First-principles data

Q: What does PBEsol give for RhPdGa (#107)?
A: The density of states within about 0.2 eV of the Fermi level is 0.563 states/eV per atom, the mean Fermi velocity is 5.221 10⁵ m/s, the shear modulus (Hill average) is 72.70 GPa, the Young's modulus (Hill average) is 194.6 GPa, the elastic constant C11 is 280.0 GPa and the elastic constant C12 is 143.8 GPa.

Q: What does PBEsol give for the (110) facet of ScAuZnAl (#216) (11.4 Å thick)?
A: The density of states within about 0.2 eV of the Fermi level is 0.422 states/eV per atom.